Simulation summary

Compound & Space group & System & Method & Remark & Result & experiment \\
\hline
pyrochlore yttrium hafnate & Fd$\bar{3}$m & -3% (001) biaxial strain & MACE-MPA-0+D3(BJ) (machine-learned potential) & - & volume 12.5 Å3/atom & - \\
HfTiSbP & P3m1 & P3m1 ordering, 25% unlike pairs & SevenNet-l3i5 (machine-learned potential) & - & volume 19.5 Å3/atom & - \\
Sr2HfRuO6 & I4/m & uniaxial strain ∥ [100]: +0.8% & RPBE & - & volume 13.5 Å3/atom & - \\
Sn$_2$S$_3$Se & Pm & +2% (100) biaxial strain & PBE+D3 & - & hole eff. mass (directional harmonic avg.) 0.535 m0 & - \\
SnGe & P63/mmc & - & PET-OMat-S (machine-learned potential) & - & isotropic shear modulus μ (Hill approximation) 11.23 GPa; VRH-averaged elastic modulus E 31.10 GPa; energy difference ΔE with respect to the P3m1 phase 118.4 meV/atom; Voigt-Reuss-Hill Poisson ratio ν$_{VRH}$ 0.385; v$_L$ (polycrystal) 3.097 km s⁻¹; transverse acoustic velocity v$_T$ in polycrystalline form 1.339 km s⁻¹ & - \\
AlBAs$_2$ & - & 2D slab, lattice parameters set to AlBP$_2$ values & PBEsol+SOC & - & calculated minimum direct band gap 1.485 eV & - \\
Ga$_3$AlN$_4$ & R3m & - & DFT (PBE) & - & m$_e$* 0.17 m0 & - \\
TlNaSn$_2$I$_6$ & P4/mmm & - & DFT (PBEsol) & - & volume 45.4 Å3/atom & - \\
WTeCrMoSe$_{12}$ & P4 & - & PET-OMAD-S (machine-learned potential) & - & softest optical mode frequency at q = 0 (negative if unstable) -38.33 cm⁻¹ & - \\
Pb$_2$STe & P4/nmm & 3 GPa & PW91 & - & calculated energy gap 0.19 eV & - \\
CsGeI$_3$ (cesium germanium iodide) & P2$_1$/m & lattice parameters set to RbGeI$_3$ values & DFT (LDA) & - & calculated minimum direct band gap 2.462 eV & unstrained CsGeI3 (R3m): band gap 1.6 eV \\
NbW$_2$MoSe$_8$ & P$\bar{6}$m2 & - & GFN1-xTB (tight binding) & doubtful: it relaxed to a cell whose proportions differ from the given one's by over 8% & volume 18.8 Å3/atom & - \\
SnSi$_3$C$_2$Ge$_2$ & Cm & +1% biaxial strain parallel to (010), zero out-of-plane strain & DFT (LDA) & - & average DOS within approximately ±0.2 eV of the Fermi level 0.255 states/eV per atom & - \\
TaWSi$_4$ & C2/m & - & DFT (PBE) & - & d$_{min}$(Si–first shell) 2.638 Å; maximum first-shell bond length around silicon 2.699 Å & - \\
SnGeSSe$_3$ & P3m1 & - & r2SCAN+D3(BJ) & - & a-axis lattice constant 3.669 Å; lattice constant c 12.22 Å; calculated density 5.364 g cm⁻³; average nearest-neighbor distance ⟨d$_{NN}$⟩ 2.592 Å; d$_{min}$(Se–first shell) 2.576 Å; maximum first-shell bond length around selenium 2.666 Å & - \\
Ba$_2$SnTiO$_6$ & Amm2 & +0.5% [001] uniaxial strain & DFT (r2SCAN) & - & volume 13.7 Å3/atom & - \\